Calculations on the gas-phase dissociative electron attachment e⁻ + SiMe2(vinyl) → SiMe2⁻ + C2H3 with r2SCAN-D4//ωB97X-D3(BJ) (remark: not checked against measurements) yield a 0 K thermochemical limit for the reaction of 2.59 eV.
With HSE06 + transition-state theory with a kT/h prefactor, we obtain for a Si dangling bond back-bonded to three C atoms near the interface of SiO₂ on the polar (0001) and (000-1) faces of 4H-SiC (0.8 Å into the 4H-SiC from interface 1, the Si face, (0001), of 4H-SiC against SiO2, total charge 0, reaction: Si• + NH3 → Si-NH2 + H) (remark: one path at one site in one model; an end point may not be fully relaxed; more than one step, with one saddle converged; not checked against measurements) a log10(k_rev/s⁻¹) with zero-point energy correction at 125 °C of 8.2 and a log10(k_rev/s⁻¹) with zero-point energy correction at 400 °C of 10.3.